wurtzite aluminum nitride, Zn at the Al position adjacent to a N monovacancy (Zn_Al–V_N), charge -1, spin 1/2, about Cs symmetry, nucleus: Al with 3 N at 1.90 to 1.94 Å, 3.11 Å from the atom with the most spin, mean of 2 alike by DFT-HSE06 (remark: the isotropic part lacks core polarization) → ²⁷Al principal hyperfine constant Aii (smallest in magnitude) 128 MHz, intermediate-magnitude principal value of the ²⁷Al hyperfine tensor 130 MHz, aluminum-27 A-tensor principal value with the largest magnitude 175 MHz
α-Al2O3 (R-3c), C on O's site next to Si on Al's site, charge 0, spin 1/2, about C1 symmetry, nucleus: Al with 5 O at 1.88 to 2.02 Å and 1 C at 1.92 Å, 1.92 Å from the atom with the most spin by DFT-HSE06 (remark: the isotropic part lacks core polarization) → ²⁷Al principal hyperfine constant Aii (smallest in magnitude) -13.3 MHz, intermediate-magnitude principal value of the ²⁷Al hyperfine tensor -21.3 MHz, aluminum-27 A-tensor principal value with the largest magnitude -21.8 MHz